formula & space group & method & remark & energy relative to the P3121 phase [meV/atom] \\
\hline
alpha-quartz SiO$_{2}$ & P3$_{2}$21 & DFT-PBEsol & - & 0.00 \\
Se & Pbam & PET-OMAD-S (machine-learned potential) & doubtful: it includes the strain energy of another functional's geometry & 95.02 \\